Calculations on SiH2Br on Si-terminated C54-TiSi2(111) with rev-vdW-DF2 yield a shortest Si-Ti distance (adsorbate Si, surface Ti) of 2.60 Å, a shortest Si-Si bond length at the adsorbate/surface interface of 2.81 Å, a shortest Br-Si distance (adsorbate Br, surface Si) of 2.81 Å, an intra-adsorbate Si–H bond length of 1.50 Å and an intra-adsorbate Si–Br bond length of 2.41 Å.